Crystal; Space group; System; Method; Remark; Result
PdIrNb2Si2; No. 26; (010) facet, thickness t = 22.0 Å; PBEsol; -; near-Fermi-level density of states (DOS, window half-width ≈ 0.2 eV) 0.657 states/eV per atom
Zr8Sc; No. 139; -; r2SCAN+SOC; -; near-Fermi-level density of states (DOS, window half-width ≈ 0.2 eV) 1.480 states/eV per atom
GaHf4AsN2; No. 187; (11-20) facet, thickness t = 4.9 Å; r2SCAN; -; near-Fermi-level density of states (DOS, window half-width ≈ 0.2 eV) 0.482 states/eV per atom
TiZrMg2; No. 99; (110) facet, thickness t = 4.2 Å; WC; -; near-Fermi-level density of states (DOS, window half-width ≈ 0.2 eV) 1.222 states/eV per atom
Ni3Y2; No. 64; (110) facet, thickness t = 8.8 Å; r2SCAN+rVV10; -; near-Fermi-level density of states (DOS, window half-width ≈ 0.2 eV) 0.786 states/eV per atom
Mg2Ag2In; P4/mbm; -; HSE06; doubtful; near-Fermi-level density of states (DOS, window half-width ≈ 0.2 eV) 0.205 states/eV per atom
PdF3; P321; (10-10) surface, 15.6 Å film; SOGGA; -; near-Fermi-level density of states (DOS, window half-width ≈ 0.2 eV) 0.605 states/eV per atom
Mo2Ta6Hf; No. 12; (100) facet, thickness t = 9.8 Å; PBEsol; -; near-Fermi-level density of states (DOS, window half-width ≈ 0.2 eV) 1.093 states/eV per atom
Nb3HfCN2; No. 44; (100) facet, thickness t = 11.0 Å; HSE06; -; near-Fermi-level density of states (DOS, window half-width ≈ 0.2 eV) 0.366 states/eV per atom
Al4Cr3; No. 139; (100) facet, thickness t = 7.5 Å; r2SCAN; doubtful; "near-Fermi-level density of states (DOS, window half-width ≈ 0.2 eV) 0.495 states/eV per atom; spin polarization near the Fermi level -12.32 %; maximum local spin moment 3.790 Bohr magnetons"
HfCu2; P6/mmm; (10-11) surface, 6.7 Å film; HSEsol; -; near-Fermi-level density of states (DOS, window half-width ≈ 0.2 eV) 0.513 states/eV per atom
Cu7Ag2; No. 139; (001) facet, thickness t = 15.2 Å; LDA; -; near-Fermi-level density of states (DOS, window half-width ≈ 0.2 eV) 0.310 states/eV per atom
BiCa; No. 194; -; LDA; -; "near-Fermi-level density of states (DOS, window half-width ≈ 0.2 eV) 0.356 states/eV per atom; average electron speed at the Fermi level 7.533 10⁵ m/s"
RhCa2; No. 140; -; PBEsol; -; near-Fermi-level density of states (DOS, window half-width ≈ 0.2 eV) 0.577 states/eV per atom
Al3CuPd2La3; No. 189; (10-10) facet, thickness t = 6.3 Å; r2SCAN+SOC; -; near-Fermi-level density of states (DOS, window half-width ≈ 0.2 eV) 0.602 states/eV per atom
Zn2AuY3; No. 123; -; PBEsol; -; near-Fermi-level density of states (DOS, window half-width ≈ 0.2 eV) 0.816 states/eV per atom
TaCo2Al; Fm-3m; (110) surface, 6.2 Å film; r2SCAN; -; "near-Fermi-level density of states (DOS, window half-width ≈ 0.2 eV) 0.584 states/eV per atom; spin polarization near the Fermi level -22.25 %; maximum local spin moment 1.073 Bohr magnetons"
ZrNbAlC; P-3m1; -; r2SCAN; -; near-Fermi-level density of states (DOS, window half-width ≈ 0.2 eV) 0.328 states/eV per atom
TiCoGe2; P4/nmm; (100) surface, 5.5 Å film; r2SCAN+rVV10; -; near-Fermi-level density of states (DOS, window half-width ≈ 0.2 eV) 0.743 states/eV per atom
Cu2SnS3 (dicopper tin trisulfide); -; thin film exposing the (010) face, roughly 11 angstroms thick, using the ordered phase's crystallographic axes, outermost sulfur atoms replaced by tellurium; rev-vdW-DF2; -; near-Fermi-level density of states (DOS, window half-width ≈ 0.2 eV) 0.161 states/eV per atom
MoTaS2Se2; No. 26; atomically thin sheet, 2 ML; SG4; -; near-Fermi-level density of states (DOS, window half-width ≈ 0.2 eV) 0.518 states/eV per atom
ZnRhSc2; No. 225; -; r2SCAN+rVV10; -; "near-Fermi-level density of states (DOS, window half-width ≈ 0.2 eV) 0.549 states/eV per atom; average electron speed at the Fermi level 5.863 10⁵ m/s"
Ni4PdSc5; No. 123; -; HSE06; -; near-Fermi-level density of states (DOS, window half-width ≈ 0.2 eV) 0.520 states/eV per atom
PtMg2Sr; No. 63; (001) facet, thickness t = 16.2 Å; LDA; -; near-Fermi-level density of states (DOS, window half-width ≈ 0.2 eV) 0.542 states/eV per atom